Calculated properties

Formula & Case & Method & Energy relative to the unstrained structure [meV per atom] & Half-trace of the in-plane stress tensor (compression negative) [GPa] \\
\hline
clinoenstatite (MgSiO3) & +1.6% biaxial strain in the (010) plane, other dimensions held & SevenNet-l3i5 (machine-learned potential) & 4.017 & 3.521 \\